According to HSE06, NaMgF3 (sodium magnesium trifluoride) (Im-3, No. 204) has a theoretical direct band gap of 9.08 eV.
At the HSE06 level, Rb2BiInF6 (C2/m) shows a theoretical direct band gap of 1.89 eV.
At the PBEsol+DMFT at 600 K with no U on the anions level, Li2FeO3 (C2/m, No. 12) (double counting: following, kelvin: 600) shows a magnetic-ion share of the DMFT DOS at the gap edge where that share is smaller (0 if gapless or if a wide band sets the gap) of 48 %.
At the r2SCAN+rVV10 level, Cu3In3SiSe8 (P-4, No. 81) shows a formation energy from the elements of -0.53 eV per atom.
According to r²SCAN, EuCuTeF (P4/nmm, No. 129) has a volume of 20.2 Å³ per atom.
According to r2SCAN+rVV10, CsSc2F7 (Cmcm, No. 63) has a volume of 18.1 Å³ per atom.
According to r2SCAN+U, La2NiVO6 (R-3, No. 148) has a theoretical density of 6.77 g cm⁻³ and an energy relative to competing phases of 6 meV atom⁻¹.
According to r2SCAN+rVV10, BaTl3InPo3 (Fmm2, No. 42) has a formation energy from the elements of -0.61 eV per atom.